Simulation summary

(11-20) rhombohedral Hf2 N4 Ti1 Zr1 surface in R-3m, thickness t = 6.3 Å by r²SCAN+rVV10 (remark: doubtful) => DOS within ~0.2 eV of EF 0.511 states/eV per atom
orthorhombic Ir3 Mg2 Zn3 in Amm2, neutral zinc vacancy (V(Zn)) (12-fold site), 24-site supercell by HSE06 hybrid DFT => DOS within ~0.4 eV of EF 0.482 states/eV per atom
HfSeH2 in R-3m, sheet, 3 layers by r²SCAN+D3(BJ) => orientationally averaged effective hole mass (harmonic average) 0.483 m_0
(110) tetragonal Hf3 Pd5 surface in P4/mmm, thickness t = 9.6 Å by HSE06 hybrid DFT => work function 4.10 eV
rhombohedral Hf2 Rh1 Ti3 in R-3m, neutral rhodium vacancy (V(Rh)), 24-site supercell by DFT (PBEsol) => DOS within ~0.4 eV of EF 1.314 states/eV per atom
(110) cubic Ba2 Ca1 Fe1 O6 surface in Fm-3m, thickness t = 5.8 Å by DFT-LDA => total magnetic moment per atom 0.22 μ_B/atom
trigonal C1 Ge3 Si4 in P3m1, boron at the carbon position (B(C)), 1 out of 4 by r2SCAN meta-GGA => substitutional energy -1.23 eV
(010) orthorhombic In1 Pd4 Sb3 surface in Imm2, thickness t = 11.2 Å by rMS-RPBEl (remark: doubtful: it includes the strain energy of another functional's geometry) => surface energy γ 1.07 J m-2
orthorhombic Ca1 La3 Se4 in Cmmm by r²SCAN+D3(BJ)-ATM+SOC => DOS within ~0.4 eV of EF 0.511 states/eV per atom
(110) tetragonal Al1 Ta2 W1 surface in P4/mmm, thickness t = 7.0 Å by HSE06 hybrid DFT => work function 4.97 eV
Ca2Pt3Zn in R-3m, neutral O interstitial, 24-atom cell, from the pure elements by DFT (PBEsol) => formation energy E_f -1.30 eV
Co1 Ge1 Ti1, film with its surfaces parallel to the (10-10) planes, thickness ≈ 10 Å, indices referred to the ordered cell, Pd substituted for the outermost Co by DFT (PBEsol) => mean nearest-neighbour (NN) spacing 2.405 Å, thickness excluding van der Waals radii 9.386 Å, separation between a replacement atom and the closest atom in the rest of the thin film 2.478 Å